Computed values

compound  symmetry  system  method  result
Al4P3Bi  I-42m, tetragonal  in the Ga4P3Bi lattice  GFN1-xTB (tight binding)  GH 25.07 GPa; E_VRH 63.80 GPa; elastic tensor component C11 70.69 GPa; elastic tensor component C12 35.12 GPa; elastic tensor component C13 34.46 GPa; elastic tensor component C33 71.48 GPa
SrY2S3  Immm, orthorhombic  -  PET-OMat-S (machine-learned potential)  GH 40.22 GPa; E_VRH 102.3 GPa; E − E(P-3m1, form 1) 36.14 meV per atom; ν_VRH 0.273; longitudinal sound velocity vl (polycrystalline) 5.424 km/s; shear sound speed (polycrystalline) 3.034 km/s
Ga4Al2N5As  Cm  -  PET-OMAD-S (machine-learned potential)  GH 79.64 GPa; E_VRH 202.9 GPa; ν_VRH 0.274; empirically predicted hardness HV 12.03 GPa; longitudinal sound velocity vl (polycrystalline) 6.992 km/s; shear sound speed (polycrystalline) 3.902 km/s
Sc2IrCo  I4_1/amd, tetragonal  -  PET-OMat-S (machine-learned potential)  GH 64.98 GPa; E_VRH 168.2 GPa; frequency of the highest optical mode at Γ in the computed cell 334.9 cm^-1; energy per atom referenced to the P4/mmm-ordered phase with 67% unlike pairs 3.653 meV per atom; ν_VRH 0.294; longitudinal sound velocity vl (polycrystalline) 5.039 km/s